Simulation summary

DFT-r2SCAN run on Heusler Ru2TiGa (Fm-3m) finished: superconducting transition temperature for μ* = 0.10 = 2.5 K, superconducting transition temperature for μ* = 0.16 = 0.71 K